crystal & space group & case & method & remark & result \\
\hline
cubic tungsten mononitride (WN) & No. 221 & hydrogen trapped by the tungsten vacancy, H next to 3 W, host N displaced off the lattice sites & r2SCAN meta-GGA & - & nearest H–W separation 1.91 Å; off-centre distance of hydrogen from the closest ideal nitrogen site (vacated) 0.21 Å; shortest H–V_W distance 2.3 Å \\
gas-phase ion-pair formation e⁻ + ZrCpBr → ZrBr⁺ + Cp⁻ + e⁻ & - & - & r2SCAN-D4//ωB97X-D3(BJ) & not checked against measurements & thermodynamic threshold (T = 0 K) 9.69 eV \\
gas-phase reaction Nb(NtBu)(NEt2)3 → Nb(NtBu)(NEt2)2 + NEt2 & - & - & ωB97M(2)//PBE0-D3(BJ) & not checked against measurements & BDE_298 353.9 kJ mol⁻¹ \\
P21/c monoclinic phase of Hf0.5Zr0.5O2 with B dopants at 12.5% of cation sites and charge-neutralizing O vacancies at 3.12% of sites & - & stress-free, one quasi-random Hf14Zr14B4O62 cell & HSE06 hybrid DFT & not checked against measurements & tr(ε∞)/3 4.10 \\
wurtzite GaN & P63mc & S on N's site, with the pure elements as reservoirs & HSE06 hybrid DFT & not checked against measurements & E_form (EF at midgap) 0.46 eV; q minimizing the formation energy E_f(q) at EF = Eg/2 above the VBM 1 e; formation energy in the +1 charge state with the Fermi level at the valence band maximum -1.15 eV \\
H_O (one H on an O site) in amorphous In-Sn-Zn oxide with In:Sn:Zn = 3:1:2 & - & mean over sites, Fermi level at the conduction band minimum, against ½O2 and ½H2 & DD-PBE0 & a learned potential made the glass; not checked against measurements & energy of formation for charge state +1 2.91 eV \\
β-Ga2O3 & C2/m & F on O's site next to a vacancy of Ga, charge 0, spin 1, on the Ga site with 4 O at a mean 1.84 Å and the O site with 3 Ga at a mean 1.91 Å, about C1 symmetry, nucleus: Ga with 4 O at 1.83 to 1.87 Å, 3.53 Å from the atom with the most spin & DD-PBE0 on HSE06 geometries & the isotropic part lacks core polarization & gallium-69 contact hyperfine constant -26.1 MHz; dipolar hyperfine coupling T(⁶⁹Ga) (A∥ = A_iso + 2T) 0.56 MHz \\
SiO2 on Si0.75Ge0.25(001) strained to Si & - & O atom (bonded to 2 Si at 1.62 Å with an angle of 148°; 2.4 Å from the defect's centre; 5.5 Å into the amorphous SiO2 from the interface) at an O vacancy (charge 0; 4.5 Å into the amorphous SiO2 from the interface) in a stack & PBEsol ΔSCF on HSE06 geometries & atoms' shifts narrowly missed their lab check; one small model of the interface; the alloy is an ordered stand-in & O 1s core-level shift relative to the same atom in the defect-free structure -0.11 eV; initial-state part of the defect-induced O 1s BE shift (same atom, with vs. without the defect) 0.13 eV; core-hole screening contribution to the O 1s shift with respect to the same atom in the absence of the defect -0.24 eV \\
gas-phase reaction CH2CCH2 → CH2CCH + H & - & - & PBE0-D3(BJ) & - & ΔrH(298 K) 371.6 kJ mol⁻¹; entropy of reaction at 298 K and 1 bar 126 J/(mol K) \\
the reactant complex of the gas-phase reaction Ru(C2H5)Cp(CO)2 + C6H5OH → Ru(OC6H5)(C2H5)(CO)2 + CpH & - & singlet; second reactant: a molecular model of a phenolic hydroxyl; surface modeled: an oxidised carbon mask, or a resist & ωB97X-D3(BJ) & - & length of the Ru–C bond that is cleaved in the reaction 2.25 Å; Mayer bond order of the reaction's scissile Ru–C bond 1.84; length of the H–O bond that is cleaved in the reaction 0.97 Å; Mayer bond order of the reaction's scissile H–O bond 0.95; distance between the Ru and O atoms that become bonded in the reaction 4.48 Å; MBO(Ru–O) for the bond formed during the reaction 0.00 \\
originally adsorbate-free amorphous HfO2 following an uptake of 0.8 HCl per nm² & - & reaction HCl(g) → HCl(surface, split or whole), 1.20 nm² cell & r2SCAN+rVV10 & not checked against measurements; one patch of a glass that a learned potential made & mean reaction energy between zero coverage and this coverage -2.74 eV \\
the reaction cyclo[C(CHC)CH(O)CHCHCHCH]* + O* → cyclo[C(CHC)CH(O)CHCCHCH]* + OH* on Ru(10-11) & - & - & harmonic transition-state theory on r2SCAN+rVV10//rev-vdW-DF2 & the same calculation in rev-vdW-DF2 missed its lab check on barriers & log10 of the site-normalized forward rate constant in s⁻¹ at unit coverages, 200 °C -1.6; log10 of the site-normalized forward rate constant in s⁻¹ at unit coverages, 300 °C 1.0; log10 of the site-normalized forward rate constant in s⁻¹ at unit coverages, 400 °C 2.8; log10(k_rev/s⁻¹) at 300 °C, per site at unit coverages 5.2 \\
bare Mo(110) & - & reaction Mo(PhEt)2 → C16H19Mo* + H* (by C-H scission; Mo(PhEt)2 = bis(ethylbenzene)molybdenum) at a full inhibitor layer of aniline (bound by aniline → C6H6N* + ½ H2; 2.6 per nm²), 1.54 nm² cell & rev-vdW-DF2//r2SCAN+rVV10 & not checked against measurements; a spectator ligand has slipped on or left its metal; a structure isn't fully relaxed; an unconfirmed saddle; the inhibitors move aside, over an unknown barrier & transition-state energy relative to the separated reactants 2.01 eV; transition-state destabilization by the inhibitor (positive if raised), inhibited minus uninhibited surface at their respective best sites 5.10 eV \\
interstitially incorporated Mo in amorphous Pd80Si20 & - & relaxed from the largest voids, mean over sites & RPBE on r2SCAN geometries & not checked against measurements; a learned potential made the glass & formation energy with μ_Mo = E(bulk Mo) 1.32 eV \\
the reaction Ru(Me-amd)* → Ru(CH3NC(CH3)NCH2)* + H* on Al-terminated RuAl(100) & - & Me-amd: N,N'-dimethylacetamidinate & optB88-vdW//rev-vdW-DF2 & this method puts whole depositions too far uphill & energy change of the surface reaction, each species adsorbed on its own -0.56 eV \\
acetylacetone (enol) adsorbed on fluorinated wurtzite ZnO(10-10), with 11.9 F per nm² & - & coverage 0.75 per nm², reacted: split into C5H7O2 (on Zn) and H (on O), 1 O-H bond opened & rev-vdW-DF2//r2SCAN+rVV10 & not checked against measurements; the surface is metastable, as it has a lower form; other products may be lower & energy of reactive adsorption from the gas phase, negative for exothermic adsorption -0.96 eV \\
GeSi3 & P-4m2 & Sr on Si's site, an ordered alloy, on the 2g site with 2 Si + 2 Ge neighbours at a mean 2.38 Å & DD-RSH-CAM & this charge state isn't settled & nearest-neighbour Sr–Si distance, charge state +1 2.90 Å; Δr(Sr) from the lattice site, q = +1 1.08 Å; nearest-neighbour Sr–Si distance, charge state 0 2.93 Å; Δr(Sr) from the lattice site, q = 0 1.11 Å; nearest-neighbour Sr–Si distance, charge state -1 3.00 Å; Δr(Sr) from the lattice site, q = -1 1.07 Å \\
tetragonal (P42/nmc) ZrO2 with La on 6.25% of the cation sites and Ta on 6.25% of the cation sites & - & stress-free, one quasi-random Zr28La2Ta2O64 cell & r2SCAN+rVV10 & not checked against measurements & shortest axis of the pseudocubic unit cell 5.112 Å; intermediate pseudocubic lattice parameter 5.125 Å; length of the longest pseudocubic cell edge 5.233 Å \\
gas-phase dissociation SnMe3(vinyl) → SnMe3 + C2H3 & - & - & B2GP-PLYP-D3(BJ)//ωB97X-D3(BJ) & not checked against measurements & ΔE_diss(0 K) 3.32 eV \\
the aqueous equilibrium [Cd(C6H5N3)(H2O)5]²⁺ ⇌ [Cd(C6H4N3)(H2O)5]⁺ + H⁺ & - & ligand, in any protonation state: benzotriazole & LC-ωPBE-D3(BJ)/SMD//B3LYP-D4 with no outer waters and a literature proton hydration energy & the same calculation in ωB97M-V/SMD missed its lab check; the method's mean absolute error on like measurements is 4.1 log units & acid dissociation constant (pKa) at 25 °C 7.1 \\
P63mc ZnO containing 1.2×10²¹ cm⁻³ of Ti_Zn substitutional defects (2.78% of Zn sites) & - & periodic array of neutral dopants, at the undoped r2SCAN lattice, no spin-orbit coupling & HSE06 on r2SCAN geometries & not checked against measurements & energy shift of the top of the valence band on doping, with the cores of the host atoms lined up -0.023 eV; fraction of spectral weight preserved at the valence band edge 82 %; projection of the VBM state onto Ti 0.1 %; valence-band-edge spin splitting ΔEv (minority − majority) 0.014 eV; dopant-induced CB edge shift (host-core reference) -0.229 eV; spectral weight retained by the conduction band edge 98 % \\
zinc-blende GaP & F-43m & In on Ga's site, neutral, 1e20 defects/cm³ & HSE06 (partly with r2SCAN force constants) + T-matrix and Boltzmann transport & the same calculation in r2SCAN missed its lab check & lattice thermal conductivity κL at 300 K for a boundary mean free path of 20 nm 7.03 W/(m·K); lattice thermal conductivity κL at 300 K for a boundary mean free path of 100 nm 15.8 W/(m·K); lattice thermal conductivity κL at 300 K for a boundary mean free path of 1000 nm 31.9 W/(m·K) \\
Cl-covered Si(001)-2×1, strained by −1.5% in its plane & - & reaction Sn (second layer) + Si (top layer) → Sn (top layer) + Si (second layer) (direct exchange between the top two layers; the two bonded atoms swap places directly, with no adatom or vacancy to help), 2.29 nm² cell & rev-vdW-DF2//r2SCAN+rVV10 & not checked against measurements & Ea 2.41 eV; activation energy for the back reaction 2.47 eV; overall energy barrier (largest rise from any state to a later one) 2.41 eV \\
the first transition state in the aqueous cleavage of the Ga-As bond of Ga(OH)2(H2O)-AsH2 (a cluster model of GaAs) by OH⁻ & - & 1 further explicit water, etchant at 1 mol/L, hydrolysis; at this point: Ga-O forms and Ga-As breaks & B3LYP-D4/C-PCM & - & Ga–As(leaving group) distance 3.598 Å; abs(ν_imag) 54 cm⁻¹; forming Ga–O bond distance 2.006 Å; angle of the bond being formed to the leaving-group bond 69 ° \\
the gas-phase reaction MoO2HCl → MoO2 + HCl & - & - & ωB97M(2)//PBE0-D3(BJ) & not checked against measurements; the saddle lies below the separated products; the products need a change of spin & single-step enthalpy barrier at 298 K 271.8 kJ mol⁻¹ \\
clean (100)-oriented TiN surface & - & C atom (bonded to 2 H, C and Al; one of 2 alike) of intact adsorbed AlEt3, coverage 0.86 per nm² & r2SCAN ΔSCF on r2SCAN+rVV10 geometries & not checked against measurements; the hole is probably overscreened in this small cell & core-level C 1s binding-energy shift (relative to C bonded to 2 H, C and Al in gaseous AlEt3, after adding the adsorbate-free surface's work function) -2.09 eV; final-state (screening) part of the C 1s shift (relative to C bonded to 2 H, C and Al in gaseous AlEt3, after adding the adsorbate-free surface's work function) -1.92 eV \\
rutile TiO2 & - & (001) film at +1% biaxial strain, space group I212121, the ideal rutile cell's axes a ≤ b & DFT (PBEsol) & the same calculation in PBEsol on the r2SCAN+rVV10 structure missed its lab check; its symmetry isn't settled & electronic contribution to the permittivity along a 7.01; ε^∞_bb 7.01; optical-frequency dielectric constant for E ∥ c 8.70 \\
C-type yttrium oxide & - & N_O center, charge +3, spin 1, about C1 symmetry, nucleus: Y with 5 O at 2.15 to 2.30 Å and 1 N at 2.72 Å, 2.72 Å from the atom with the most spin & DD-PBE0 on HSE06 geometries & this charge is never the stable one; the isotropic part lacks core polarization & isotropic hyperfine constant a of yttrium-89 -1.63 MHz; Y-89 axial HFCC b (A∥ = a_iso + 2b) -0.97 MHz \\
ilmenite-type BaZrO3 & - & stress-free, space group R-3 & HSE06 on r2SCAN+rVV10 geometries & not checked against measurements; the ilmenite-type cell's phonons weren't tested & computed band-gap energy 5.91 eV \\
the reaction Co(CO)3(NO)* + O* → Co(CO)2(NO)* + CO2* on Co(0001) & - & - & harmonic transition-state theory on RPBE//rev-vdW-DF2 & a ligand is bound by another atom than usual; only an estimate, as no saddle converged & log10 of the site-normalized forward rate constant in s⁻¹ at unit coverages, 200 °C -0.2; log10 of the site-normalized forward rate constant in s⁻¹ at unit coverages, 300 °C 2.3; log10 of the site-normalized forward rate constant in s⁻¹ at unit coverages, 400 °C 4.1 \\
gas-phase dissociative electron attachment e⁻ + TiCl4(OMe2) → TiCl3(OMe2) + Cl⁻ & - & - & B2GP-PLYP-D3(BJ)//ωB97X-D3(BJ) & not checked against measurements & thermodynamic threshold (T = 0 K) -0.27 eV \\
the aqueous equilibrium [TeO(HO2)2(OH)3]⁻ + H2O2 ⇌ [TeO(HO2)3(OH)2]⁻ + H2O & - & ligand, in any protonation state: peroxide & ωB97M-V/SMD//B3LYP-D4 with 12 explicit outer waters plus a DLPNO-CCSD(T) correction found without them & not checked against measurements, and ωB97M-V/SMD's mean absolute error on binding constants is 1.8 log units & log_10 K (25 °C) -4.8 \\